Calculated properties

In₃P₂As [No. 44] | PBEsol | transverse wave speed c_T in a polycrystalline solid: 2.446 km s⁻¹ | Debye temperature Θ_D from the average sound velocity: 273.4 K
TaNb₂WO₈ [No. 2] | MACE-MPA-0 (machine-learned potential) (remark: doubtful: it relaxed to a cell whose proportions differ from the given one's by over 8%) | transverse wave speed c_T in a polycrystalline solid: 2.673 km s⁻¹ | Debye temperature Θ_D from the average sound velocity: 386.6 K
CoPdPtNi [Pm] | PET-OMat-S (machine-learned potential) | transverse wave speed c_T in a polycrystalline solid: 2.550 km s⁻¹ | Debye temperature Θ_D from the average sound velocity: 357.2 K
Hf₅CP₂N₂ [No. 8] | PET-OMat-S (machine-learned potential) | transverse wave speed c_T in a polycrystalline solid: 3.001 km s⁻¹ | Debye temperature Θ_D from the average sound velocity: 407.5 K
Cd₆TeS₃Se₂ [No. 8] | SevenNet-l3i5 (machine-learned potential) | transverse wave speed c_T in a polycrystalline solid: 1.657 km s⁻¹ | Debye temperature Θ_D from the average sound velocity: 181.0 K
Na₂LaLuO₄ [No. 119] | MACE-MPA-0 (machine-learned potential) | transverse wave speed c_T in a polycrystalline solid: 2.772 km s⁻¹ | Debye temperature Θ_D from the average sound velocity: 375.1 K
Al₆N₃As₂P [No. 157] | PET-OMAD-S (machine-learned potential) | transverse wave speed c_T in a polycrystalline solid: 3.312 km s⁻¹ | Debye temperature Θ_D from the average sound velocity: 443.2 K
Ga₇AsP₃Sb₃ [No. 146] | PBE | transverse wave speed c_T in a polycrystalline solid: 2.808 km s⁻¹ | Debye temperature Θ_D from the average sound velocity: 317.6 K | reciprocal of the direction-averaged inverse hole effective mass: 0.076 m_e
Ba₂SrSn₃O₉ [No. 164] | rigid-ion Morse (force field) | transverse wave speed c_T in a polycrystalline solid: 3.651 km s⁻¹ | Debye temperature Θ_D from the average sound velocity: 502.6 K
Li2AlBS4 [I-4] | PET-OMAD-S (machine-learned potential) | transverse wave speed c_T in a polycrystalline solid: 3.346 km s⁻¹ | Debye temperature Θ_D from the average sound velocity: 432.4 K
ordered Cd₀.₂₅Mg₀.₅Zn₀.₂₅O [No. 38] | MACE-MPA-0+D3(BJ) (machine-learned potential) | transverse wave speed c_T in a polycrystalline solid: 2.377 km s⁻¹ | Debye temperature Θ_D from the average sound velocity: 334.7 K
ordered Sr₀.₁₂₅Ca₀.₈₇₅ [No. 187] | PBEsol | transverse wave speed c_T in a polycrystalline solid: 2.305 km s⁻¹ | Debye temperature Θ_D from the average sound velocity: 219.4 K
FeNi3O4 [Pm-3m] | PET-OMat-S (machine-learned potential) (remark: not the ground state) | transverse wave speed c_T in a polycrystalline solid: 3.447 km s⁻¹ | Debye temperature Θ_D from the average sound velocity: 538.4 K
YScInN3 [Imm2] | PBE | transverse wave speed c_T in a polycrystalline solid: 3.961 km s⁻¹ | Debye temperature Θ_D from the average sound velocity: 555.4 K
ordered Mg₀.₇₅Zn₀.₂₅GeO₃ [No. 5] | SevenNet-l3i5 (machine-learned potential) | transverse wave speed c_T in a polycrystalline solid: 3.621 km s⁻¹ | Debye temperature Θ_D from the average sound velocity: 533.4 K
ordered Sn₀.₅Si₀.₂₅Ge₀.₂₅O₂ [No. 1] | PBEsol | transverse wave speed c_T in a polycrystalline solid: 1.845 km s⁻¹ | Debye temperature Θ_D from the average sound velocity: 232.4 K